DFT results

[MACE-MPA-0 (machine-learned potential)] Cr5Ir (space group No. 123): G_Hill = 103.6 GPa, VRH Young's modulus = 265.5 GPa, C11 = 351.7 GPa, C12 = 88.37 GPa, C13 = 163.5 GPa, C33 = 282.6 GPa